ωB97X-D3(BJ) predicts that the gas-phase reaction of TaCl5 with (CH3)2NNH2 to form Ta(CH3N(CH3)NH)Cl4 by proton transfer and HCl elimination has a new Ta–N bond length in the first product of 1.93 Å, a MBO(Ta–N) for the new bond in the first product of 1.64, a Ta Hirshfeld charge (first product) of 0.61 e, a r_H–Cl (new bond in product 2) of 1.28 Å and a Mayer bond order of the new H-Cl bond in the second product of 0.99.
ωB97X-D3(BJ) gives gaseous Ta(NtBu)H (name: (tert-butylimido)hydridotantalum) (remark: a ground state's spin is unsure; lacks the spin-orbit correction) a distance between the tantalum and nitrogen atoms of 1.734 Å, a central atom–ligand distance d(Ta–H) of 1.790 Å and an angle subtended at Ta by H and N of 104 deg.
PBE0-D3(BJ) predicts that gaseous Ta(NEt)(OEt)3 has a Ta-N internuclear separation (center-ligand) of 1.768 Å, a Ta-O internuclear separation (center-ligand) of 1.897 Å, an intrinsic atomic orbital charge on the central Ta of 1.60 e and a q(Ta) of the central atom from Bader analysis of 2.75 e.
ωB97X-D3(BJ) predicts that the product complex of the gas-phase silylation Ta((CH3)3CN)(N(CH3)2)3 + Si2H6 → Ta((CH3)3CN)(N(CH3)2)2(SiH3) + SiH3N(CH3)2 (singlet) has a tantalum–nitrogen distance for the bond that the reaction cleaves of 2.40 Å, a Mayer bond order (MBO) of the Ta–N bond cleaved during the reaction of 0.30, a breaking Si–Si bond length of 3.62 Å, a Mayer bond order of the Si-Si bond cleaved in the reaction of 0.03, a Ta-Si bond distance (bond that forms during the reaction) of 2.66 Å and a Ta-Si Mayer bond order (bond formed by the reaction) of 0.96.
ωB97X-D3(BJ) gives TaI5 + N2H4 → Ta(NH2NH)I4 + HI (gas-phase protonolysis) a new Ta–N bond length in the first product of 1.93 Å, a MBO(Ta–N) for the new bond in the first product of 1.70, a Ta Hirshfeld charge (first product) of 0.43 e, a r_H–I (new bond in product 2) of 1.61 Å and a Mayer bond order of the new H-I bond in the second product of 0.99.
PBE0-D3(BJ) predicts that gaseous Ta(NMe2) has a Ta-N internuclear separation (center-ligand) of 1.917 Å, an intrinsic atomic orbital charge on the central Ta of 0.16 e and a q(Ta) of the central atom from Bader analysis of 0.48 e.
ωB97X-D3(BJ) gives the gas-phase protolysis TaF5 + HN(CH3)2 → Ta(N(CH3)2)F4 + HF a new Ta–N bond length in the first product of 1.93 Å, a MBO(Ta–N) for the new bond in the first product of 1.24, a Ta Hirshfeld charge (first product) of 0.91 e, a r_H–F (new bond in product 2) of 0.93 Å and a Mayer bond order of the new H-F bond in the second product of 0.97.
ωB97X-D3(BJ) gives the gas-phase ligand exchange Ta((CH3)3CN)(N(CH3)2)3 + AlH3 → TaH((CH3)3CN)(N(CH3)2)2 + AlH2(N(CH3)2) a d(Ta-N) for the reacting bond of reactant 1 of 2.00 Å, a Mayer bond order in reactant 1 of the Ta–N bond involved in the reaction of 1.06, a Hirshfeld charge of Ta in the first reactant of 0.67 e, a separation between the Al and H atoms of the second reactant's reacting bond of 1.59 Å, a Mayer bond index for the Al-H bond that reacts in the second reactant of 0.95 and a Hirshfeld charge of the aluminum atom in the second reactant of 0.49 e.
B3LYP-D4/C-PCM predicts that the second transition state in the aqueous cleavage of the Ta-N bond of TaO(OH)2-NHTaO(OH)2 (a cluster model of the oxidised surface of a nitride of Ta) by H2O2 (keeping its O-O bond) (3 further explicit waters, etchant at 1 mol/L, a path on which the metal first binds the new group; at this point: 2 H transfers) has a d(Ta–N) for the bond to the leaving group of 2.304 Å and a magnitude of the imaginary wavenumber of 278 cm⁻¹.
ωB97X-D3(BJ) predicts that gaseous Ta(NtBu)(OH)2⁺ (singlet, cation of: (tert-butylimido)dihydroxotantalum) has a distance between the tantalum and nitrogen atoms of 1.729 Å, a central atom–ligand distance d(Ta–O) of 1.861 Å, an angle subtended at Ta by N and O of 108 deg and an angle between two Ta–O bonds of 109 deg.
ωB97X-D3(BJ) predicts that gaseous Ta(NMe2)3⁺ (doublet, cation of: tris(dimethylamido)tantalum) has a central atom–ligand distance d(Ta–N) of 1.927 Å and an angle between two Ta–N bonds of 119 deg.
PBE0-D3(BJ) predicts that gaseous Ta(NEt)Me3 has a Ta-N internuclear separation (center-ligand) of 1.752 Å, a Ta-C internuclear separation (center-ligand) of 2.152 Å, an intrinsic atomic orbital charge on the central Ta of 1.44 e and a q(Ta) of the central atom from Bader analysis of 2.37 e.
B3LYP-D4/C-PCM predicts that the second transition state in the aqueous cleavage of the Ta-N bond of TaO(OH)2-NHTaO(OH)2 (a cluster model of the oxidised surface of a nitride of Ta) by HF with H3O⁺ (3 further explicit waters, etchant at 1 mol/L, its parts already together, a path on which the metal first binds the new group; at this point: Ta-N breaks) has a d(Ta–N) for the bond to the leaving group of 3.219 Å and a magnitude of the imaginary wavenumber of 78 cm⁻¹.
B3LYP-D4/C-PCM predicts that the first transition state in the aqueous cleavage of the Ta-N bond of TaO(OH)2-NHTaO(OH)2 (a cluster model of the oxidised surface of a nitride of Ta) by H2O2 (keeping its O-O bond) (3 further explicit waters, etchant at 1 mol/L, a path on which the metal first binds the new group; at this point: Ta-O forms) has a d(Ta–N) for the bond to the leaving group of 2.276 Å, a magnitude of the imaginary wavenumber of 78 cm⁻¹, a length of the forming Ta–O bond of 3.203 Å and a ∠(forming bond, bond to LG) of 96 deg.
r2SCAN meta-GGA predicts that the substitutional-interstitial Ta-N pair (Ta on the Cu site) in Cu [Fm-3m, cubic] (108-atom host supercell) has a distance between the tantalum and nitrogen atoms in the most energetically favorable arrangement found of 1.90 Å.
ωB97X-D3(BJ) gives the transition state of the gas-phase ligand exchange Ta((CH3)3CN)(N(CH3)2)3 + Si2H6 → TaH((CH3)3CN)(N(CH3)2)2 + CH3N(CH3)SiH2SiH3 (on the S = 0 spin surface) a breaking Ta–N bond length of 2.23 Å, a Mayer bond order (MBO) of the Ta–N bond being broken of 0.48, a breaking Si–H bond length of 1.67 Å, a Mayer bond order (MBO) of the Si–H bond being broken of 0.51, a length of the forming Ta–H bond of 2.06 Å and a Ta–H Mayer bond order (forming bond) of 0.40.
ωB97X-D3(BJ) gives gaseous Ta(NEt)H3⁻ (doublet, anion of: (ethylimido)trihydridotantalum) a distance between the tantalum and nitrogen atoms of 1.794 Å, a smallest tantalum–hydrogen internuclear separation (central atom to ligand) of 1.840 Å, a longest centre–ligand distance r_max(Ta–H) of 1.891 Å, a minimum bond angle θ(H–Ta–H) of 91 deg, a widest angle at tantalum between two Ta–H bonds of 118 deg and a smallest ∠(H–Ta–N) of 107 deg.
PBE0-D3(BJ) predicts that gaseous Ta(NEt)Br3 has a Ta-N internuclear separation (center-ligand) of 1.735 Å, a Ta-Br internuclear separation (center-ligand) of 2.432 Å, an intrinsic atomic orbital charge on the central Ta of 1.14 e and a q(Ta) of the central atom from Bader analysis of 2.32 e.
ωB97X-D3(BJ) gives gaseous Ta(NtBu)F3⁻ (doublet, anion of: (tert-butylimido)trifluorotantalum) a distance between the tantalum and nitrogen atoms of 1.801 Å, a smallest tantalum–fluorine internuclear separation (central atom to ligand) of 1.943 Å, a longest centre–ligand distance r_max(Ta–F) of 1.981 Å, a minimum bond angle θ(F–Ta–F) of 89 deg, a widest angle at tantalum between two Ta–F bonds of 142 deg and a smallest ∠(F–Ta–N) of 104 deg.
ωB97X-D3(BJ) gives gaseous Ta(NtBu)Br2⁺ (singlet, cation of: dibromo(tert-butylimido)tantalum) a distance between the tantalum and nitrogen atoms of 1.714 Å, a central atom–ligand distance d(Ta–Br) of 2.377 Å, an angle between two Ta–Br bonds of 110 deg and an angle subtended at Ta by Br and N of 105 deg.
B3LYP-D4/C-PCM gives the second transition state in the aqueous cleavage of the Ta-N bond of TaO(OH)2-NHTaO(OH)2 (a cluster model of the oxidised surface of a nitride of Ta) by HF (3 further explicit waters, etchant at 1 mol/L, a path on which the metal first binds the new group; at this point: Ta-N breaks) a d(Ta–N) for the bond to the leaving group of 3.325 Å and a magnitude of the imaginary wavenumber of 42 cm⁻¹.
ωB97X-D3(BJ) predicts that gaseous Ta(NtBu)⁺ (singlet, cation of: (tert-butylimido)tantalum) (remark: a ground state's spin is unsure) has a distance between the tantalum and nitrogen atoms of 1.696 Å.
ωB97X-D3(BJ) predicts that gaseous Ta(NtBu)(OH) (name: (tert-butylimido)(hydroxo)tantalum) has a distance between the tantalum and nitrogen atoms of 1.743 Å, a distance between the tantalum and oxygen atoms of 1.881 Å and an angle subtended at Ta by N and O of 115 deg.
ωB97X-D3(BJ) gives TaCl5 + N2H4 → Ta(NH2NH)Cl4 + HCl (gas-phase protonolysis) a new Ta–N bond length in the first product of 1.95 Å, a MBO(Ta–N) for the new bond in the first product of 1.58, a Ta Hirshfeld charge (first product) of 0.59 e, a r_H–Cl (new bond in product 2) of 1.28 Å and a Mayer bond order of the new H-Cl bond in the second product of 0.99.